Calculated properties

crystal	symmetry	case	method	remark	result
rhombohedral LaAgSeS	R3̄m, rhombohedral	electrons	HSE06+SOC	-	Seebeck coefficient S at T = 300 K and doping concentration 1e+18 cm⁻³ -405 uV/K; Seebeck coefficient S at T = 300 K and doping concentration 1e+19 cm⁻³ -216 uV/K; Seebeck coefficient S at T = 300 K and doping concentration 1e+20 cm⁻³ -80 uV/K; Seebeck coefficient S at T = 300 K and doping concentration 1e+21 cm⁻³ -46 uV/K
orthorhombic AgCuS (copper silver sulfide)	Cmcm, orthorhombic	electrons	r2SCAN+SOC	The undoped crystal's own electrons and holes change the coefficient by 10 μV/K or more up to 10¹⁹ per cm³ at 600 K and up to 10¹⁹ at 900 K, and the second set's often at heavier doping and lower temperature too. Those values hang on the gap, and on giving electrons and holes the same relaxation time. r2SCAN usually makes a gap too narrow. HSE06 gives these bands a gap of 1.04 eV	Seebeck coefficient S at T = 300 K and doping concentration 1e+18 cm⁻³ -526 uV/K; Seebeck coefficient S at T = 300 K and doping concentration 1e+19 cm⁻³ -334 uV/K; Seebeck coefficient S at T = 300 K and doping concentration 1e+20 cm⁻³ -175 uV/K; Seebeck coefficient S at T = 300 K and doping concentration 1e+21 cm⁻³ -59 uV/K
monoclinic AgV₃O₈	P2₁/m, monoclinic	electrons	r2SCAN+SOC	The undoped crystal's own electrons and holes change the coefficient by 10 μV/K or more up to 10¹⁸ per cm³ at 600 K and up to 10¹⁹ at 900 K, and the second set's often at heavier doping and lower temperature too. Those values hang on the gap, and on giving electrons and holes the same relaxation time. r2SCAN usually makes a gap too narrow. HSE06 gives these bands a gap of 2.04 eV	Seebeck coefficient S at T = 300 K and doping concentration 1e+18 cm⁻³ -686 uV/K; Seebeck coefficient S at T = 300 K and doping concentration 1e+19 cm⁻³ -487 uV/K; Seebeck coefficient S at T = 300 K and doping concentration 1e+20 cm⁻³ -290 uV/K; Seebeck coefficient S at T = 300 K and doping concentration 1e+21 cm⁻³ -105 uV/K
rhombohedral ScAl₂CON	R3̄m, rhombohedral	holes	r2SCAN+SOC	The undoped crystal's own electrons and holes change the coefficient by 10 μV/K or more up to 10¹⁹ per cm³ at 600 K and up to 10²⁰ at 900 K, and the second set's often at heavier doping and lower temperature too. Those values hang on the gap, and on giving electrons and holes the same relaxation time. r2SCAN usually makes a gap too narrow. HSE06 gives these bands a gap of 1.08 eV	Seebeck coefficient S at T = 300 K and doping concentration 1e+18 cm⁻³ 519 uV/K; Seebeck coefficient S at T = 300 K and doping concentration 1e+19 cm⁻³ 321 uV/K; Seebeck coefficient S at T = 300 K and doping concentration 1e+20 cm⁻³ 127 uV/K; Seebeck coefficient S at T = 300 K and doping concentration 1e+21 cm⁻³ 15 uV/K
monoclinic BiCuO₂	C2/m, monoclinic	electrons	r2SCAN+SOC	The undoped crystal's own electrons and holes change the coefficient by 10 μV/K or more up to 10¹⁸ per cm³ at 900 K, and the second set's often at heavier doping and lower temperature too. Those values hang on the gap, and on giving electrons and holes the same relaxation time. r2SCAN usually makes a gap too narrow. HSE06 gives these bands a gap of 1.86 eV	Seebeck coefficient S at T = 300 K and doping concentration 1e+18 cm⁻³ -382 uV/K; Seebeck coefficient S at T = 300 K and doping concentration 1e+19 cm⁻³ -194 uV/K; Seebeck coefficient S at T = 300 K and doping concentration 1e+20 cm⁻³ -60 uV/K
orthorhombic Ag₂GeS₃	Cmc2₁, orthorhombic	holes	r2SCAN+SOC	The undoped crystal's own electrons and holes change the coefficient by 10 μV/K or more up to 10¹⁸ per cm³ at 900 K, and the second set's often at heavier doping and lower temperature too. Those values hang on the gap, and on giving electrons and holes the same relaxation time. r2SCAN usually makes a gap too narrow. HSE06 gives these bands a gap of 1.62 eV	Seebeck coefficient S at T = 300 K and doping concentration 1e+18 cm⁻³ 561 uV/K; Seebeck coefficient S at T = 300 K and doping concentration 1e+19 cm⁻³ 364 uV/K; Seebeck coefficient S at T = 300 K and doping concentration 1e+20 cm⁻³ 174 uV/K; Seebeck coefficient S at T = 300 K and doping concentration 1e+21 cm⁻³ 55 uV/K
monoclinic In₂Te₃ (indium sesquitelluride)	Cc, monoclinic	electrons	r2SCAN+SOC	The undoped crystal's own electrons and holes change the coefficient by 10 μV/K or more up to 10¹⁸ per cm³ at 900 K, and the second set's often at heavier doping and lower temperature too. Those values hang on the gap, and on giving electrons and holes the same relaxation time. r2SCAN usually makes a gap too narrow. HSE06 gives these bands a gap of 1.03 eV	Seebeck coefficient S at T = 300 K and doping concentration 1e+18 cm⁻³ -239 uV/K; Seebeck coefficient S at T = 300 K and doping concentration 1e+19 cm⁻³ -96 uV/K; Seebeck coefficient S at T = 300 K and doping concentration 1e+20 cm⁻³ -83 uV/K; Seebeck coefficient S at T = 300 K and doping concentration 1e+21 cm⁻³ -59 uV/K
monoclinic Cu₂Ga₂SeS₃	C2, monoclinic	electrons	r2SCAN+SOC	-	Seebeck coefficient S at T = 300 K and doping concentration 1e+18 cm⁻³ -258 uV/K; Seebeck coefficient S at T = 300 K and doping concentration 1e+19 cm⁻³ -98 uV/K; Seebeck coefficient S at T = 300 K and doping concentration 1e+20 cm⁻³ -28 uV/K
ZrNiSi	Pnma	electrons	HSE06+SOC	-	Seebeck coefficient S at T = 300 K and doping concentration 1e+18 cm⁻³ -25 uV/K; Seebeck coefficient S at T = 300 K and doping concentration 1e+19 cm⁻³ -25 uV/K; Seebeck coefficient S at T = 300 K and doping concentration 1e+20 cm⁻³ -24 uV/K; Seebeck coefficient S at T = 300 K and doping concentration 1e+21 cm⁻³ -45 uV/K
cubic BaBiO3	Fm-3m	holes	HSE06+SOC	-	Seebeck coefficient S at T = 300 K and doping concentration 1e+18 cm⁻³ 444 uV/K; Seebeck coefficient S at T = 300 K and doping concentration 1e+19 cm⁻³ 443 uV/K; Seebeck coefficient S at T = 300 K and doping concentration 1e+20 cm⁻³ 247 uV/K; Seebeck coefficient S at T = 300 K and doping concentration 1e+21 cm⁻³ 54 uV/K
monoclinic Lu(OH)₂Cl	P2₁/m, monoclinic	electrons	HSE06+SOC	-	Seebeck coefficient S at T = 300 K and doping concentration 1e+18 cm⁻³ -489 uV/K; Seebeck coefficient S at T = 300 K and doping concentration 1e+19 cm⁻³ -294 uV/K; Seebeck coefficient S at T = 300 K and doping concentration 1e+20 cm⁻³ -122 uV/K; Seebeck coefficient S at T = 300 K and doping concentration 1e+21 cm⁻³ -40 uV/K
monoclinic Zr₂O(AsO₄)₂	C2/m, monoclinic	holes	HSE06+SOC	-	Seebeck coefficient S at T = 300 K and doping concentration 1e+18 cm⁻³ 702 uV/K; Seebeck coefficient S at T = 300 K and doping concentration 1e+19 cm⁻³ 504 uV/K; Seebeck coefficient S at T = 300 K and doping concentration 1e+20 cm⁻³ 306 uV/K; Seebeck coefficient S at T = 300 K and doping concentration 1e+21 cm⁻³ 117 uV/K